DFT results

r2SCAN run on La3Rh2Cu2Si4 (space group Immm) finished: n(Cu 3d) per atom summed over filled states = 9.7, Cu 3d-band center vs. E_F (occupied states) = -3.46 eV, n(Si 3p) per atom summed over filled states = 3.0, Si 3p-band center vs. E_F (occupied states) = -2.85 eV
r2SCAN+rVV10 run on K2Tl12O7 (space group P-3) finished: n(K 3p) per atom summed over filled states = 5.9, DOS-weighted average of E − E_VBM over occupied K 3p states = -13.71 eV, n(Tl 6s) per atom summed over filled states = 1.6, DOS-weighted average of E − E_VBM over occupied Tl 6s states = -4.33 eV, n(Tl 6p) per atom summed over filled states = 1.0, DOS-weighted average of E − E_VBM over occupied Tl 6p states = -2.96 eV